crystal  space group  system  theory  remark  result
adsorbate-free Ru(0001)  -  band of the symmetric Ru-C stretch of CH bonded to two C and Ru (one mode per cell) at the reacting site after the step RuCp2 → C10H9Ru* + H* (RuCp2 dissociates at a C-H bond of a ring), cell area 1.0 nm²  DFT (PBEsol)  the product may have lower forms  average length of the stretching bonds 2.171 Å
wurtzite beryllium oxide  -  Hᵢ-Hᵢ, charge 0, C3v symmetry, local vibrational mode: the 2nd highest of 3, mainly a rattling of the whole H2 molecule, 2-fold degenerate  RPBE at r2SCAN's lattice  -  ω_harm 1502 cm-1
quartz-type germanium dioxide  -  V_O-P_Ge, charge -1, C1 symmetry, local vibrational mode: the 6th highest of 7, mostly of atoms other than the defect's P, in a phonon gap  r2SCAN meta-GGA  its lab check passed, but had no case like this  ω_harm 386 cm-1
YAG (YAG)  Ia3̄d  Cr_Al defect, Wyckoff 16a site, 6-fold coordinated by O, mean neighbour distance 1.92 Å  DD-RSH-CAM  this method missed its lab check on levels  0–0 transition energy for electron capture starting from charge state +1 6.12 eV; relaxation energy E_rel (electron capture, initial charge +1) 1.12 eV; average phonon energy for electron capture in charge state +1 90 meV; lower bound on the HR factor for electron capture at charge +1 12.5; classical nonradiative multiphonon (NMP) barrier for electron capture in charge state +1 5.58 eV; emission maximum assuming radiative electron capture by a center of charge +1 5.00 eV